Computed values

gas-phase reaction Al(CH3CH(CH3)O)(CH3)2 + Si(O)(OSiH3)2 → Al(OSi(OSiH3)2(OCH(CH3)2))(CH3)2, second reactant: a molecular model of a silanone, which is an Si=O; surface modeled: silica by ωB97X-D3(BJ) (remark: the new group bends back onto the metal, which a surface may not allow; the bond is only partly broken in the product) → Al-O distance (broken bond, in the product) 1.99 Å, Al-O Mayer bond order (broken bond, in the product) 0.40, Al-O Mayer bond order (new bond in the product) 0.82, Si-O Mayer bond order (new bond in the product) 0.86
reactant complex of the gas-phase protolysis Al(CH3CH(CH3)O)(CH3)2 + PH3 → Al(CH3)2(PH2) + CH3CH(CH3)OH, calculated as a singlet by ωB97X-D3(BJ) → Al-O distance (bond that the reaction breaks) 1.73 Å, Al-O Mayer bond order (bond that the reaction breaks) 1.03, H-P distance (bond that the reaction breaks) 1.41 Å, H-P Mayer bond order (bond that the reaction breaks) 0.97, Al-P distance (bond that the reaction forms) 2.58 Å, Al-P Mayer bond order (bond that the reaction forms) 0.39
the transition state of the gas-phase reaction Al(CH3)3 + HOSiH2OSiH2OH → Al(OSiH2OSiH2OH)(CH3)2 + CH4, singlet path; path: direct proton transfer from the second OH; second reactant: a molecular model of a pair of neighbouring silanols; surface modeled: silica by ωB97X-D3(BJ) → Al-O distance (forming bond) 1.89 Å, Al-O Mayer bond order (forming bond) 0.58, H-C distance (forming bond) 2.44 Å, H-C Mayer bond order (forming bond) 0.04, H-O distance (forming bond) 3.09 Å, H-O Mayer bond order (forming bond) 0.00